First-principles data

| crystal | symmetry | theory | V/N [A^3/atom] |
|---|---|---|---|
| Bi2SeS2 | Pnma | r2SCAN+rVV10 | 26.1 |
| SrW4O12 | Im-3m | DFT (PBEsol) | 13.3 |
| CoAl2Si2 | C2/m | r2SCAN meta-GGA | 13.9 |
| Sn2O3 | P21/c | r2SCAN+rVV10 | 14.9 |